DFT results

| formula | symmetry | case | functional | remark | result |
|---|---|---|---|---|---|
| amorphous HfO2 with 6.7 OH per 100 Å² of surface | - | (cyclopentadienyl)tris(dimethylamido)hafnium adsorbed on a full inhibitor layer of methanesulfonic acid (bound by MeSO3H + OH* → CH3SO3* + H2O; 4.2 per nm²), less one molecule per cell,, 1.19 nm² periodic slab model | transition-state theory on rev-vdW-DF2//r2SCAN+rVV10 | not checked against measurements; one patch of a glass that a learned potential made; the reference layer relaxed to a lower form; with estimated vibrations | log10 of the rate constant of molecular desorption in s⁻¹ (150 °C) 11.6 |
| (111) surface of silicon with one Cl atop every top-layer Si atom | - | etch step Cl2(g) → Cl (held as an anion, near the surface but with no covalent bond to it) + Cl (on its neighbour Si and a further Si), with the surface's Si-Si parted (the first reaction of Cl2 near the Si-Si back bond of (*Si)3SiCl), in-plane supercell area: 1.15 nm2 | r2SCAN+rVV10 | - | Cl-Cl distance at the transition state (a bond that the reaction breaks) 2.14 Å; lower bound on the transition state's imaginary frequency 115 cm-1 |
| the aqueous equilibrium [Al(H2O)6]³⁺ + P2O7⁴⁻ ⇌ [Al(HP2O7)(OH)(H2O)3]⁻ + 2 H2O | - | ligand, in any protonation state: pyrophosphate | ωB97M-V/SMD//B3LYP-D4 with 12 explicit outer waters | this method missed its lab check; the method's mean absolute error on like measurements is 1.8 log units | log10 of the binding constant at 25 °C 15.0; standard Gibbs energy of reaction at 25 °C -85.7 kJ/mol |
| Ru(C6H6)(chd) adsorbed on Ru(10-15) precovered with 11.8 H per nm² | - | 1.69 nm² cell, chd: 1,3-cyclohexadiene | RPBE//rev-vdW-DF2 | the same calculation in rev-vdW-DF2 missed its lab check on clean surfaces; an adsorbed state may be short-lived | change in adsorption energy from the clean surface (positive if weaker) 1.43 eV |
| excess oxygen atom in a-W2N | - | in one cell, at the most stable site, with nearby atoms W 1.99, W 2.05, W 2.25, N 2.27 Å away, without zero-point energy | DFT (r2SCAN) | not checked against measurements; a cell of the glass isn't fully settled; a learned potential made the glass | solution energy at the most stable site (per atom, from triplet O2 gas) -2.67 eV |
| F-terminated α-Al2O3(0001) (15.3 F/nm²) | - | reaction Al* + 3 F* + 2 SiCl4(g) → Al vacancy + AlFCl2(g) + 2 SiFCl3(g) at a top Al atom (originally bonded to 3 O and 3 F), in-plane supercell area: 1.37 nm2 | rev-vdW-DF2//r2SCAN+rVV10 | r2SCAN+rVV10 missed its lab check on which materials etch | overall reaction energy per atom removed 3.53 eV |
| TiN(111) bearing a full monolayer of O on the next N sites, one third of them capped with H, vs. amorphous SiO2 at 4.1 OH/nm² | - | initial uptake of tricarbonyl(trimethylenemethane)ruthenium after the inhibitor butylphosphonic acid (100 Pa; a full layer wherever it stays), precursor partial pressure 10 Pa | transition-state theory on r2SCAN+rVV10 (no better than guessing on published processes) | this method missed its lab check on sticking probabilities; first steps on ideal surfaces, not a film's selectivity; one patch of a glass that a learned potential made; the reference surface relaxed to a lower form; the slab has a lower form; this approach missed its lab check on selectivity; uptake on SiO2 may be too high; uptake on oxidised TiN is rough | log10 of the uptake rate on oxidised TiN over that on SiO2 (150 °C) 5.1; log10 of the uptake rate on oxidised TiN over that on SiO2 (250 °C) 4.3 |
| HfO2 in the monoclinic P21/c phase with cation-site fractions of 12.5% Y and 6.25% Ce and a compensating O-site vacancy fraction of 3.12% | - | fully relaxed Hf26Y4Ce2O62 supercell, one special quasi-random structure | HSE06 on r2SCAN+rVV10 geometries | not checked against measurements; the polar phase is strongly distorted | highest filled level relative to the polar Pca21 phase's (aligned at the anions) -0.08 eV; lowest empty level relative to the polar Pca21 phase's (aligned at the anions) 0.13 eV |
| a-InGaZnO4 cooled at a rate of 3 × 10¹² K/s | - | In atom (bonded to 6 O; 3.42 Å from the defect) at an O vacancy (charge 0; the missing O was bonded to 1 In, 1 Ga and 1 Zn; nearest metals Ga at 1.5 Å, Zn at 1.8 Å, In at 1.8 Å, In at 3.4 Å and Zn at 3.4 Å) | DFT (r2SCAN) | such values missed their lab check, which had only other elements; a learned potential made the glass | quadrupole coupling C_Q of ¹¹⁵In 343 MHz; field-gradient asymmetry η 0.31 |
| β-Si3N4(0001) with 6.0 NH2 and 6.0 NH per nm² | - | reaction N-H* + SiMe3(NEt2) → N-SiMe3* + HNEt2 (first ligand exchange), 1.50 nm² cell | ωB97M-V//r2SCAN+rVV10 with a CCSD(T) cluster correction | not checked against measurements; includes a rearrangement after desorption; the by-product is still bonded | desorption energy of the gaseous product -1.42 eV |
| beta-Ga2O3 | C2/m, No. 12 | C_O center, threefold-coordinated O site with two tetrahedral Ga neighbors, neutral charge state, C relaxed off-center, defect concentration 1×10²⁰ cm⁻³, directionally averaged | r2SCAN + T-matrix and Boltzmann transport | this method missed its lab check; probably a little high, from the phonon mesh | reduction of the lattice thermal conductivity at 300 K 11 %; added thermal resistivity at 300 K 6.8 m K/kW |
| gas-phase dissociative ionization e⁻ + Si(OMe)3(OAc) → Si(OMe)2(OAc)⁺ + OCH3 + 2 e⁻ | - | - | ωB97M-V//ωB97X-D3(BJ) | not checked against measurements | thermochemical threshold energy at 0 K 10.43 eV |
| amorphous In-Ga-Zn oxide (In:Ga:Zn = 1:1:2) | - | O atom (bonded to 2 In, 1 Ga and 1 Zn; 3.05 Å from the defect) at an O vacancy holding two H (charge +2; as one H on metal and a hydroxyl; the missing O was bonded to 1 In, 1 Ga and 2 Zn; nearest metals In at 2.0 Å, Zn at 2.2 Å, Zn at 2.4 Å, Ga at 2.6 Å and Zn at 3.5 Å) | LAK on r2SCAN geometries | such values missed their lab check; a learned potential made the glass; includes a lasting rearrangement of the glass | quadrupole coupling C_Q of ¹⁷O -3.63 MHz |
| polar orthorhombic (Pca21) Hf0.5Zr0.5O2 | - | (001) film at +1% biaxial strain, one quasi-random Hf16Zr16O64 cell, uniform polarization reversal through the tetragonal structure | DFT (r2SCAN) | not checked against measurements | switching barrier 60.7 meV per formula unit; spontaneous polarization (half the charge switched along c) 48.0 μC/cm² |
| the gas-phase dissociative ionization e⁻ + Ru(OMe) → Ru⁺ + OCH3 + 2 e⁻ | - | - | ωB97M-V//ωB97X-D3(BJ) | not checked against measurements; an atom's spin-orbit lowering may be too small | thermochemical threshold energy at 0 K 9.76 eV |
| Si2H6 adsorbed on Ir(111) precovered with 1.9 acac per nm² | - | 1.61 nm² cell, acac: acetylacetonate | rev-vdW-DF2 | an adsorbed state may be short-lived; only a state on top of the layer, and a chemisorbed one may have been missed; it may split as it lands | net Bader charge on the adsorbate 0.01 e; work function change on adsorption 0.09 eV; highest harmonic wavenumber of the adsorbate 2171 cm-1 |
| Mo | Im-3m, No. 229 | [001](110) slip | RPBE on r2SCAN geometries | not checked against measurements | unstable stacking fault energy (relaxed only along the normal) 2416 mJ/m² |
| gaseous CuO | - | name: copper monoxide | r2SCAN-D4//ωB97X-D3(BJ) | not checked against measurements | vertical ionization energy 9.29 eV; adiabatic electron affinity 1.75 eV; anion vertical detachment energy 1.70 eV |
| reaction Ti(C2H4)(CH3)Cl2* → Ti(CH3)Cl2* + C2H4* on Al-terminated γ-TiAl(110) | - | - | harmonic transition-state theory on r2SCAN+rVV10//rev-vdW-DF2 | the same calculation in rev-vdW-DF2 missed its lab check on barriers; the energy of spin polarization is rev-vdW-DF2's; the slab's lower magnetic state isn't used | log10 of the backward rate constant in s⁻¹ (300 °C, per site at unit coverages) 11.1 |
| the Hf vacancy on Hf/Si-terminated C49 HfSi2(001) | - | ideal cut | DFT-PBEsol | not checked against measurements; its lowest form is Si vacancy plus Si on Hf's site; this ideal face wouldn't be stable in equilibrium | effective formation energy (against the bulk, stoichiometric crystal at 300 °C) 0.82 eV |
| gas-phase reaction Ru(C6H6) + Si(NH2)4 → RuH(NHSi(NH2)3)(C6H6) | - | second reactant: a molecular model of an amino group; surface modeled: silicon nitride | ωB97X-V | - | Hirshfeld charge on the Ru in the first reactant 0.20 e |
| clean tungsten (110) surface | - | reaction [S]* + Mo(NMe2)4 → NMe2* + [S]Mo(NMe2)3* (Mo(NMe2)4 = tetrakis(dimethylamido)molybdenum) at a full inhibitor layer of butanethiol (bound by BuSH → C4H9* + S* + ½ H2; 2.7 per nm²), less one molecule per cell,, 1.48 nm² periodic slab model | rev-vdW-DF2//r2SCAN+rVV10 | not checked against measurements; from a constrained structure, not a true saddle; the top may be a constrained point on the way into the layer | transition-state energy (relative to the separated reactants) -0.01 eV |
| the gas-phase silylation BCl3 + SiH4 → BCl2SiH3 + HCl | - | - | transition-state theory with Eckart tunneling on PBE0-D3(BJ)//ωB97X-D3(BJ) | not checked against measurements | log10 of the rate constant in cm³ molecule⁻¹ s⁻¹ (100 °C, high-pressure limit) -35.0; log10 of the rate constant in cm³ molecule⁻¹ s⁻¹ (200 °C, high-pressure limit) -30.2; log10 of the rate constant in cm³ molecule⁻¹ s⁻¹ (300 °C, high-pressure limit) -27.0; log10 of the rate constant in cm³ molecule⁻¹ s⁻¹ (400 °C, high-pressure limit) -24.7 |
| Ru2P | Pnma, No. 62 | after r2SCAN structural relaxation, unit cell with b < a < c | PBEsol + Boltzmann transport with a constant mean free path | not checked against measurements | transverse orbital magnetoresistance Δρ/ρ (averaged over three axes, with field times mean free path at 100 T nm) 2.7 %; transverse orbital magnetoresistance Δρ/ρ (averaged over three axes, with field times mean free path at 1000 T nm) 62 %; longitudinal orbital magnetoresistance Δρ/ρ (averaged over three axes, with field times mean free path at 100 T nm) 1.2 %; longitudinal orbital magnetoresistance Δρ/ρ (averaged over three axes, with field times mean free path at 1000 T nm) 20 % |